compound & symmetry & system & functional & remark & result \\
\hline
the reaction SiCl2I* → SiClI* + Cl* on Si-terminated IrSi(011) (axes b < a < c) & - & - & RPBE//rev-vdW-DF2 & - & reaction barrier measured from the adsorbed reactant 0.14 eV \\
amorphous In-Ga-Zn-O (In:Ga:Zn = 5:1:3) & - & Zn atom (bonded to 4 O; 3.97 Å from the defect) at an O vacancy holding two H (charge 0; as two H on metals; the missing O was bonded to 3 In and 1 Zn; nearest metals In at 2.0 Å, In at 2.5 Å, Zn at 2.5 Å, In at 2.7 Å and In at 2.8 Å) & r²SCAN & not checked against measurements; a learned potential made the glass; includes a lasting rearrangement of the glass; with the core hole its sign may differ & initial-state contribution to the Zn 1s binding energy shift from the average over Zn atoms in the defect-free film 0.26 eV; Zn 1s binding energy shift in the initial-state approximation, relative to the same atom without the defect 0.24 eV \\
amorphous indium zinc oxide with an atomic In:Zn ratio of 1:3 & - & O atom (bonded to 2 In and 2 Zn; 3.18 Å from the defect) at an O vacancy (charge 0; the missing O was bonded to 2 In and 1 Zn; nearest metals Zn at 1.6 Å, In at 1.9 Å, In at 2.3 Å, Zn at 2.7 Å and Zn at 3.1 Å) & LAK on r2SCAN geometries & such values missed their lab check; a learned potential made the glass; it may ionize in a larger cell; the sign means little, as η is near 1 & C_Q (e²qQ/h) of ¹⁷O 1.11 MHz \\
silicon & - & (Ge_Si–Si_i) defect complex, charge +1, spin 1/2, about Cs symmetry, nucleus: Si with 4 Si at 2.35 to 2.38 Å, 3.06 Å from the atom with the most spin, mean of 2 alike & r2SCAN on HSE06 geometries & this charge is never the stable one & Voronoi spin population of the atom 0.020 electrons \\
tungsten mononitride & Pm-3m & interstitial lithium diffusion & PBEsol on r2SCAN geometries & not checked against measurements & migration barrier in all three dimensions 7.18 eV; solution energy at the highest saddle point, relative to bulk Li 5.31 eV \\
Mn substituting for Si at the coincidence interface of Si-terminated CoSi2(111) with β-Si3N4(0001) & - & most stable site, one solute atom per 0.49 nm², matched at 4:1 surface cells, rotated by 0°, Si3N4 strained by -1.2% and -1.2% & r²SCAN & an idealized interface, with no sites tried inside the Si3N4 & shortest Mn–Co interatomic distance involving the solute 2.32 Å; shortest Mn–Si interatomic distance involving the solute 2.66 Å; net Bader charge of the Mn solute 0.66 e; local magnetic moment of the Mn solute from Hirshfeld analysis 2.75 Bohr magnetons; manganese solute atomic volume from Voronoi analysis 13.6 Å³ \\
the gas-phase reaction MoOF4 + SiF(OSiH3)3 → Mo(OSi(OSiH3)3)F5 & - & second reactant: a molecular model of a fluoride; surface modeled: silica & PBE0-D3(BJ)//ωB97X-D3(BJ) & not checked against measurements & heat of reaction ΔH at 298 K 33.0 kJ mol⁻¹ \\
free pair of neutral palladium and tin atoms & - & lowest electronic state found, spin-unrestricted & scalar-relativistic CCSD(T) & unlike r2SCAN's & N_α − N_β at R = 1.5 Å 0.00 \\
monoclinic hafnium oxide & P21/c & Hf_i, charge +3, spin 1/2, about C1 symmetry, nucleus: Hf with 7 O at 2.02 to 2.38 Å and 1 Hf at 2.56 Å, part of the defect and with the most spin & PBEsol on HSE06 geometries & - & Voronoi spin population of the atom 0.315 electrons \\
gas-phase dissociative electron attachment e⁻ + GaMeI2 → GaI2⁻ + CH3 & - & - & PBE0-D3(BJ)//ωB97X-D3(BJ) & not checked against measurements & 0 K thermochemical threshold energy -0.20 eV \\
gaseous Cu(allyl) & - & name: (allyl)copper & binary-encounter-Bethe (BEB) theory on Hartree-Fock orbitals with an ωB97M-V threshold & not checked against measurements; Hartree-Fock's electronic state may differ from DFT's & total electron ionization cross section at 50 eV 9.71 Å²; total electron ionization cross section at 70 eV 10.5 Å²; total electron ionization cross section at 100 eV 10.5 Å²; total electron ionization cross section at 200 eV 8.97 Å²; total electron ionization cross section at 500 eV 5.77 Å²; total electron ionization cross section at 1000 eV 3.67 Å² \\
amorphous InGaZnO4 of low density (4.75 g/cm³) & - & O atom (bonded to 2 In and 1 Ga at 1.86 to 2.16 Å), defect-free, quenched sample 8 & HSE06 on r2SCAN geometries & such values missed their lab check; a learned potential made the glass & C_Q (e²qQ/h) of ¹⁷O 5.06 MHz \\
β-Si3N4 (0001) surface with NH2 and NH densities of 6.0 and 6.0 nm⁻², respectively & - & reaction N-SiHCl2* + NH3 → N-SiHCl(NH2)* + HCl (co-reactant's ligand exchange; following N-H* + SiHCl3 → N-SiHCl2* + HCl; the grafted Si is bonded to one NH of the surface), 1.50 nm² cell & transition-state theory on rev-vdW-DF2//r2SCAN+rVV10 & r2SCAN+rVV10 missed its lab check on barriers; the products lie above the transition state & log10 of the number of barrier crossings per second per free site from the gas at 1 Torr, 100 °C 2.0; log10 of the number of barrier crossings per second per free site from the gas at 1 Torr, 200 °C 2.0; log10 of the number of barrier crossings per second per free site from the gas at 1 Torr, 300 °C 2.0; log10 of the number of barrier crossings per second per free site from the gas at 1 Torr, 400 °C 2.1; log10 k (s⁻¹) for barrier crossing from the adsorbed state, 100 °C 10.8; log10 k (s⁻¹) for barrier crossing from the adsorbed state, 200 °C 11.5 \\
the gas-phase dissociation ScH2(NH2)⁻ → ScH2⁻ + NH2 & - & - & ωB97M-V//ωB97X-D3(BJ) & not checked against measurements; spin-contaminated & E_diss at 0 K 4.16 eV \\
decomposition of chemisorbed or physisorbed N(CH3)2 to surface-bound CH3NCH2 and H on Al/Rh-terminated RhAl(110) & - & - & harmonic transition-state theory on optB88-vdW//rev-vdW-DF2 & the same calculation in rev-vdW-DF2 missed its lab check on barriers & log10 of the forward rate constant in s⁻¹ at 200 °C 6.6; log10 of the forward rate constant in s⁻¹ at 300 °C 7.7; log10 of the forward rate constant in s⁻¹ at 400 °C 8.5; common logarithm of the rate constant of the back reaction in s⁻¹ per site, at 300 °C and unit coverages 6.9 \\
a-TiO2 with a surface OH coverage of 4.1 per nm² & - & reaction BuPO3H2* → BuPO3H2 at a full inhibitor layer of butylphosphonic acid (bound by BuPO3H2 + OH* → PC4H10O3* + H2O; 3.4 per nm²), 1.46 nm² cell & rev-vdW-DF2//r2SCAN+rVV10 & r2SCAN+rVV10 missed its lab check on layers' densities and losses; one patch of a glass that a learned potential made & ΔE_rxn to the adsorbed products 1.09 eV; reaction energy after desorption of the gaseous product 2.52 eV; reaction energy for desorption of the gaseous product 1.43 eV \\
free pair of neutral zinc and lead atoms & - & lowest electronic state found, spin-unrestricted & scalar-relativistic r2SCAN & - & expectation value of the total spin-squared operator S² at r = 2.4 Å 2.02 \\
nickel monosilicide & Pnma & S trapped at a vacancy of Si, S next to 6 Ni and 2 Si & r²SCAN & - & Bader charge on S -0.62 e; Bader atomic volume of sulfur 14.7 Å³ \\
splitting of a free SiF(NH2) molecule into neutral Si(NH2) and F fragments & - & - & ωB97M-V//ωB97X-D3(BJ) & not checked against measurements & bond strength (BDE, 0 K) 6.39 eV \\
amorphous In-Ga-Zn-O (In:Ga:Zn = 2:1:3) & - & O atom (bonded to 2 In, 1 Ga and 1 Zn; 3.87 Å from the defect) at interstitial H (charge -1; as a hydroxyl; nearest metals Zn at 2.4 Å, Zn at 2.5 Å, In at 2.6 Å, In at 2.6 Å and In at 2.7 Å) & LAK on r2SCAN geometries & such values missed their lab check; a learned potential made the glass; metals trap two of the electrons, and in HSE06 such forms are almost never as stable as charge +1; includes a lasting rearrangement of the glass & C_Q (e²qQ/h) of ¹⁷O -1.12 MHz \\
amorphous Al2O3 surface at a coverage of 7.2 OH per nm² & - & O atom (bonded to H and C; accepting an H bond from O, donating an H bond to O) of intact adsorbed acetylacetone (enol), coverage 0.90 per nm² & PBEsol ΔSCF on r2SCAN+rVV10 geometries & one small patch, and a learned potential made the glass; the surface is metastable, as it has a lower form & E_B(O 1s) (adsorbate-free surface E_vac = 0, calibrated to one experimental line) 539.21 eV; binding energy offset of the oxygen 1s photoemission peak from the substrate's own peak 3.17 eV \\
coherently strained V on Au(111) & - & - & PBEsol & the same calculation in r2SCAN+rVV10 missed its lab check on wetting & formation energy per atom of monolayer 1 relative to the unstrained bulk metal (negative = wetting) 1.25 eV; layer-resolved formation energy per atom, ML 2, relative to unstrained bulk metal -0.35 eV; layer-resolved formation energy per atom, ML 3, relative to unstrained bulk metal 0.24 eV; change in surface energy on adding the first monolayer, relative to the bulk metal 2.77 J/m2; energy of the substrate-capped first monolayer relative to the uncapped overlayer, per film atom -0.95 eV \\
pristine W(110) & - & bis(cyclopentadienyl)dimethylhafnium adsorbed on a full inhibitor layer of ethanol (bound by EtOH → C2H5O* + ½ H2; 6.7 per nm²), 1.48 nm² cell & transition-state theory on r2SCAN+rVV10 & not checked against measurements; with estimated vibrations & molecular desorption activation energy from the local Arrhenius slope at 250 °C 0.50 eV; log10(A_des / s⁻¹) for molecular desorption at 250 °C 17.8; log10 of the rate constant for non-dissociative desorption in s⁻¹ at 150 °C 11.8; log10 of the rate constant for non-dissociative desorption in s⁻¹ at 250 °C 13.0 \\
trinickel silicide & Pm-3m & C trapped at a vacancy of Si, C next to 4 Ni & r²SCAN & - & nearest C–Ni separation 1.85 Å; distance from C to the nearest ideal Si lattice site (vacant) 1.05 Å \\
second intermediate in the aqueous cleavage of the Si-O bond of Si(OSiH3)2(OH)-OSiH3 (a cluster model of SiO2) by HF with HCl & - & 3 further explicit waters, etchant at 1 mol/L, its parts already together, associative path; at this point: adduct & ωB97M-V/SMD//B3LYP-D4 & - & Wiberg bond order between the central Si and the leaving O 0.42; IAO-derived charge of the silicon center 1.94 e; IAO charge q(O) of the leaving atom -0.85 e; WBI(Si–F, new bond) 0.52 \\
LaOs4As12 & Im-3 & r2SCAN structure & r2SCAN with spin–orbit coupling & - & Fermi velocity averaged over the Fermi surface 2.32 ×10⁵ m/s \\
the reaction Mo((CH3)3CN)2Cl2* + AlH3* → Mo((CH3)3CN)2Cl* + AlH3Cl* on Mo(110) & - & - & r2SCAN+rVV10//rev-vdW-DF2 & this method puts whole depositions too far uphill; a bond is so stretched that an adsorbate may be little more than its pieces & energy of reaction with all species adsorbed separately 0.31 eV \\
O interstitial in an amorphous In-Zn mixed oxide (In:Zn = 5:1 by moles of metal) & - & at a site where it rests at charge 0 as a peroxide ion, with O bonded to In at 2.19 Å, In at 2.26 Å, In at 2.37 Å, and O bonded to In at 2.18 Å, Zn at 2.20 Å, In at 2.23 Å, Fermi level at the conduction band minimum, against ½O2 & HSE06 & a learned potential made the glass; not checked against measurements, and a related check on crystals missed; one site in one model & energy required to form the defect in charge state 0 0.65 eV; energy required to form the defect in charge state -2 -0.37 eV \\
bare Ru(0001) & - & reaction [C6H5N]H* + Ru(EtCp)(NC4H4) → [C6H5N]Ru(NC4H4)* + EtCpH (Ru(EtCp)(NC4H4) = (ethylcyclopentadienyl)(pyrrolyl)ruthenium) at a full inhibitor layer of aniline (bound by aniline → C6H6N* + ½ H2; 1.9 per nm²), 1.57 nm² cell & r2SCAN+rVV10 & other bonds change too & Bader charge of the reacting N atom at the transition state -1.08 e; Bader charge of the reacting H atom at the transition state 0.29 e; Bader charge of the reacting Ru atom at the transition state 0.60 e; Bader charge of the reacting C atom at the transition state -0.15 e \\
SiH3I surface species on C54-TiSi2(131) with Si and Ti in the outermost layer (axis lengths a < b < c) & - & - & rev-vdW-DF2 & some starts fell apart, so it may be short-lived & d_min(Si–Ti), adsorbate Si to surface Ti 2.57 Å; d_min(H–Ti), adsorbate H to surface Ti 1.85 Å; d_min(I–Ti), adsorbate I to surface Ti 2.70 Å; longest intra-adsorbate Si-H bond length 1.66 Å; r(Si–I) within the adsorbate 2.93 Å \\
[TaO(OH)3(H2O)2](aq) + CH2O2(aq) = [Ta(CHO2)(OH)4(H2O)](aq) + H2O & - & ligand, in any protonation state: formate & ωB97M-V/SMD//B3LYP-D4 with no outer waters & not checked against measurements, and ωB97M-V/SMD's mean absolute error on binding constants is 8.1 log units & logarithm of the equilibrium constant (log_10 K) at 25 °C 4.9; ΔG°_rxn(25 °C) -28.2 kJ mol⁻¹ \\
an O dangling bond (backed by one Si) with Cl in place of the O near the interface of SiO2 on Si(001) (model 3) & - & 5.4 Å into the amorphous SiO2 from interface 1 & HSE06 & one site in one model; shallow levels aren't counted & stable charge state throughout the Si band gap 0.00 e \\